monoclinic Ga4AlSb5 (Cm), ε_biax = -1.6% in the (11-20) plane / DFT (PBEsol) / cell volume per atom 28.1 Å³/atom